Simulation summary

Crystal & Symmetry & Method & Elastic shear modulus [GPa] & Modulus of elasticity [GPa] \\
\hline
SrZrGeO5 & C2/c & r2SCAN+rVV10 & 37 & 101 \\